Calculated properties

## Al₃₈VN₃₉ (P31m, no. 157), species: N2
r²SCAN results
average N₂ desorption energy for complete release: 6.43 eV per molecule
theoretical gravimetric N₂ release capacity: 33.7 %